Be2Cd3S4Te [I-4m2] was studied in PET-OMat-S (machine-learned potential), where its K_0 equals 61 GPa.

InGa2P2As [P3m1] was studied in r2SCAN+D3(BJ), where its theoretical direct gap E_g,dir equals 1.083 eV.

InSc3AlN5 [Cm] was studied in HSEsol, where its theoretical band-gap energy equals 2.2 eV.

Within PBE, ilmenite-type MnNiO3 [#148] (remark: not the ground state) is found to have a net magnetization of 1.0 Bohr magnetons per atom. Experimentally, it has a saturation moment per atom of 0.088 μB (298 K, room temperature, not ground state).

Within PBE0@PBE, γ-CsPbI3 [Pnma] is found to have a theoretical direct gap E_g,dir of 3.976 eV.

Within r2SCAN, HfTiC2 [Pmmn] is found to have a density of electronic states g(E) within roughly 0.2 eV on either side of the Fermi level of 0.129 states/eV per atom.

K2MgCrF6 [I4/mmm] (at 5 GPa) was studied in PBE, where its dilatation ΔV/V equals -7.436 %.

titanium orthosilicate (TiSiO4) [#65] was studied in r2SCANh, where its theoretical band-gap energy equals 2.3 eV.